Simulation summary

| compound | symmetry | case | method | a-axis phonon thermal conductivity κ_ph [W m⁻¹ K⁻¹] | κ_L along b [W m⁻¹ K⁻¹] | LTC along the c-axis [W m⁻¹ K⁻¹] |
|---|---|---|---|---|---|---|
| orthorhombic Ag2 Al1 F5 | Immm, orthorhombic | for T = 300 K | DFT-r2SCAN | 3.6 | 2.0 | 1.3 |
| rhombohedral Mo1 O12 Sc6 | R-3, rhombohedral | for T = 600 K | DFT-r2SCAN | 2.8 | 2.8 | 3.5 |